Computed values

We ran LDA (VWN) on the (110) face of tetragonal HfZrC$_2$ (P4/mmm) (7.0 Å film) (remark: doubtful: it includes the strain energy of another functional's geometry) and found that its surface energy σ is 2.07 J/m2.

We ran PET-OMat-S+D3(BJ) (machine-learned potential) on a sheet of ZrNBr (R-3m) (1 layer) and found that its cleavage energy E$_{cl}$ is 0.31 J/m2.